According to HSE06, interstitial Ta in theta-Al2O3 (C2/m) (in the lowest form on its migration path) (remark: a rival form or path lies close; not checked against measurements) has a defect relaxation volume in charge state +2 at EF = E_VBM of 23.0 Å3 and a charge-state +2 relaxation volume, Fermi level pinned to the conduction band edge of 37.6 Å3.